Simulation summary

With r2SCAN+U, we obtain for VW2O6 (P42/mnm) a magnetic moment of 0.56 μ_B/atom. With r2SCAN, we obtain for cubic Sr$_{2}$BiScO$_{6}$ (Fm$\bar{3}$m) a r2SCAN-calculated ε$_{inf}$ of 4.23. With PBE, we obtain for tetragonal Ba$_{2}$Au$_{2}$O$_{5}$ (P4$_{2}$/m) a mass density of 7.73 g/cm3 and an energy of cohesion of 4.20 eV/atom. With PBE, we obtain for NaCr3Se3S2 (P21/m) an enthalpy of formation of -0.74 eV/atom. Calculations on monoclinic KCu$_{5}$S$_{3}$ (P2/m) with r2SCAN+rVV10 yield a magnetic moment of 0.00 μ_B/atom. Calculations on orthorhombic Sc$_{2}$RhIr$_{4}$AlB$_{2}$ (Cmmm) with r2SCAN yield a magnetic moment of 0.00 μ_B/atom. Calculations on monoclinic CrVF$_{5}$ (C2/c) with PBE yield a volume per atom of 12.7 Å3/atom. Calculations on Eu2O2I (I4/mmm) with PBE yield a theoretical band gap of 0.00 eV. Calculations on orthorhombic CaGeF$_{6}$ (Pna2$_{1}$) with r2SCAN, of the electrons alone, at long wavelengths yield a refractive index n of 1.410 and a birefringence magnitude of 0.007. Calculations on triclinic KTlSn$_{2}$S$_{6}$ (P1) with HSE06 yield a theoretical band gap of 2.48 eV. With r2SCAN+U fit to orders, mean field, we obtain for orthorhombic CsMn$_{2}$F$_{6}$ (Imma) (transition: Curie) a mean-field Curie temperature from energy mapping of 306 K. Calculations on monoclinic Sr$_{2}$CrWO$_{6}$ (P2$_{1}$/c) with r2SCAN+U yield a mass density of 6.94 g/cm3. With r2SCAN, we obtain for hexagonal LiRh$_{6}$P$_{4}$ (P$\bar{6}$m2) a magnetic moment of 0.00 μ_B/atom. With r2SCAN+rVV10, we obtain for Rb3(CO3)F (R-3c) an enthalpy of formation of -2.17 eV/atom. Calculations on ZrVNiB6 (Pmma) with r2SCAN yield a volume per atom of 8.5 Å3/atom. Calculations on cubic TaVMoOs (F$\bar{4}$3m) with r2SCAN yield a magnetic moment of 0.00 μ_B/atom. Calculations on GaMo4S8 (R3m) with PBE yield a magnetic moment of 0.08 μ_B/atom. With r2SCAN+rVV10, we obtain for CsY2AsS2 (P-3m1) a magnetic moment of 0.00 μ_B/atom. With r2SCAN+U+rVV10 fit to orders, Monte Carlo, we obtain for FePdOCl3 (P21/m) (transition: Néel) a T_N (fit to magnetic configurations) of 100 K. With PBE, we obtain for Li2CaMnF6 (R3) a magnetic moment of 0.00 μ_B/atom. Calculations on orthorhombic PbZn$_{2}$O$_{4}$ (Imma) with r2SCAN yield a bulk modulus B of 146 GPa. With HSE06, we obtain for monoclinic Na$_{2}$LaBiTe$_{4}$ (C2) a theoretical band gap of 1.31 eV. With r2SCAN+rVV10, we obtain for PaUO5 (Ima2) a volume per atom of 13.9 Å3/atom. With PBE0, we obtain for BaPbHgF6 (P-6) a theoretical band gap of 5.24 eV.